Calculated properties

r2SCAN+rVV10 predicts that a film of rhombohedral BaTiO3(11-20) on monoclinic La2Si2O7(011) has a work of separation of 1.09 J/m² and a shortest distance across of 2.33 Å.

r2SCAN+rVV10 with HSE06 band edges predicts that Cu(001) bonded to polar orthorhombic hafnia-type HfO2(210) has an electron barrier of 2.69 eV.

r2SCAN+rVV10 predicts that a film of trigonal Sb2Te(0001) on CsCl-type YbIn(110) has a work of separation of 0.93 J/m², a shortest distance across of 2.92 Å and a contact potential of 0.56 eV.

r2SCAN gives As_P at the Au(001)/InP(001) interface (0.72×10¹⁴ per cm²) (remark: an idealized interface; this method failed its lab check on Si and Ge) a segregation energy (from the interior of InP) of -0.06 eV and a shift of the electron barrier (doped less clean) of -0.01 eV.